We ran r2SCAN meta-GGA on Y6Rh2Au (Immm) and found that its states at Fermi level with spin-orbit coupling is 0.94 per eV per atom.